Calculated properties

HSE06 ΔSCF on r²SCAN geometries predicts that an O atom (neighbours Ga at 1.85 Å (which has 4 O), In at 2.06 Å (5 O), In at 2.26 Å (5 O); 3.21 Å from the defect) at an O vacancy (charge 0; the missing O was bonded to 3 In and 1 Zn; nearest metals Zn at 1.7 Å, In at 1.8 Å, In at 2.6 Å, In at 3.1 Å and In at 3.3 Å) in non-crystalline InGaZnO4 formed by cooling at 3 kelvin per picosecond (remark: not checked against measurements; a learned potential made the glass) has a core-level O 1s binding-energy shift (relative to its element's mean in the defect-free film) of -0.23 eV.